crystal	symmetry	system	functional	result
Rb2PdH2	I4/mmm	(001) surface, 19.0 Å film	r²SCAN+rVV10+SOC	valence band maximum below the vacuum level 1.87 eV
AuSbS2	P-1	neutral S vacancy (site 2 of 2), 32-atom cell	mBEEF	theoretical largest spacing between adjacent energy levels near the Fermi level 1.420 eV; theoretical E_LUMO − E_HOMO 1.420 eV